compound & symmetry & system & method & result \\
\hline
Zr$_{5}$NbN$_{6}$ & P$\bar{6}$m2 & - & HSEsol & density of states within about 0.4 eV of the Fermi energy 0.238 states/eV per atom \\
ordered Ba$_{0.5}$Sr$_{0.5}$LaAu$_{4}$ & Immm & - & PBEsol & density of states within about 0.4 eV of the Fermi energy 0.566 states/eV per atom \\
TiW$_{5}$Al$_{2}$C$_{4}$ & P3m1 & - & optB88-vdW & density of states within about 0.4 eV of the Fermi energy 0.608 states/eV per atom \\
Ta$_{3}$TeS & Cmcm & - & HSE06+D3(BJ) & density of states within about 0.4 eV of the Fermi energy 0.460 states/eV per atom; maximum zone-centre vibrational frequency of the computational cell 311.0 cm-1 \\
La$_{3}$SbBiAs & C2/c & under 1 GPa & HSE06 & density of states within about 0.4 eV of the Fermi energy 0.102 states/eV per atom \\
TaPt$_{2}$ & I4/mmm & - & PBEsol & density of states within about 0.4 eV of the Fermi energy 0.398 states/eV per atom; maximum zone-centre vibrational frequency of the computational cell 181.3 cm-1 \\
Bi3GaO & Pm-3m & - & rMS-RPBEl & density of states within about 0.4 eV of the Fermi energy 0.710 states/eV per atom \\
Mg$_{2}$ZrIn$_{5}$ & C222 & - & r2SCAN & density of states within about 0.4 eV of the Fermi energy 0.444 states/eV per atom; maximum zone-centre vibrational frequency of the computational cell 203.4 cm-1 \\
L10 NbIr & - & - & PBEsol & density of states within about 0.4 eV of the Fermi energy 0.826 states/eV per atom \\
ordered NbTe$_{1.25}$S$_{0.75}$ & Cm & - & rVV10 & density of states within about 0.4 eV of the Fermi energy 0.610 states/eV per atom; modulus of rigidity (Hill average) 21.58 GPa; polycrystalline Young's modulus (Hill) 53.70 GPa; maximum zone-centre vibrational frequency of the computational cell 309.4 cm-1; E$_{mix}$ (ref. NbTe$_{2}$ and NbS$_{2}$, both P$\bar{3}$m1) 4.403 meV/atom; Poisson's ratio (Voigt–Reuss–Hill average) 0.244 \\
BaCaMo4O8 & Amm2 & +1.2% uniaxial strain along [001] & HISS+SOC & density of states within about 0.4 eV of the Fermi energy 0.203 states/eV per atom \\
Ca$_{3}$YLu$_{2}$Rh$_{6}$ & Cmmm & - & HSE12 & density of states within about 0.4 eV of the Fermi energy 0.238 states/eV per atom \\
TaNbPd10 & C2/m & - & r2SCAN & density of states within about 0.4 eV of the Fermi energy 0.513 states/eV per atom \\
ordered Hf$_{0.5}$Zr$_{0.5}$RuSb & P$\bar{4}$m2 & - & PBEsol & density of states within about 0.4 eV of the Fermi energy 1.059 states/eV per atom; maximum zone-centre vibrational frequency of the computational cell 205.8 cm-1; E$_{mix}$ (ref. HfRuSb and ZrRuSb, both F$\bar{4}$3m) -0.442 meV/atom \\
La3P2S & C2/m & - & HSE06 & density of states within about 0.4 eV of the Fermi energy 0.243 states/eV per atom \\
HfSn4Se9Te & P3m1 & - & rVV10 & density of states within about 0.4 eV of the Fermi energy 0.156 states/eV per atom; modulus of rigidity (Hill average) 16.85 GPa; polycrystalline Young's modulus (Hill) 43.40 GPa; single-crystal elastic constant C11 89.83 GPa; single-crystal elastic constant C12 27.15 GPa; single-crystal elastic constant C13 18.75 GPa \\
MnCu & P4/mmm & - & MS-PBEl & density of states within about 0.4 eV of the Fermi energy 0.459 states/eV per atom; maximum atom-resolved spin moment 3.773 Bohr magnetons \\
LaAuZn$_{2}$Ga & F222 & - & optB86b-vdW & density of states within about 0.4 eV of the Fermi energy 0.619 states/eV per atom \\
SrRu2GaAs & I4mm & - & r2SCAN & density of states within about 0.4 eV of the Fermi energy 0.419 states/eV per atom; maximum zone-centre vibrational frequency of the computational cell 282.0 cm-1 \\
Sr$_{3}$Co$_{2}$O$_{6}$ & I4/mmm & - & PBEsol & density of states within about 0.4 eV of the Fermi energy 0.621 states/eV per atom; spin polarisation near the Fermi level -47.11 %; modulus of rigidity (Hill average) 69.01 GPa; polycrystalline Young's modulus (Hill) 174.9 GPa; single-crystal elastic constant C11 219.9 GPa; single-crystal elastic constant C12 98.74 GPa \\
ordered Hf$_{0.5}$Zr$_{0.5}$Cr$_{2}$ & F$\bar{4}$3m & - & SG4 & density of states within about 0.4 eV of the Fermi energy 0.779 states/eV per atom \\
CaCdCu$_{4}$O$_{6}$ & Pmm2 & +3% isotropic strain within the (100) plane & LDA & density of states within about 0.4 eV of the Fermi energy 0.296 states/eV per atom \\
In$_{4}$P$_{3}$Te & Pm$\bar{3}$m & - & HSE06 & density of states within about 0.4 eV of the Fermi energy 0.254 states/eV per atom \\
Ta$_{3}$AlC$_{2}$ & P6$_{3}$/mmc & uniaxial ε_[1$\bar{1}$00] = +1.5%, ε$_{⊥}$ = 0 & r2SCAN & density of states within about 0.4 eV of the Fermi energy 0.189 states/eV per atom; strain energy 4.207 meV/atom; uniaxial stress σ (positive in tension) 6.724 GPa \\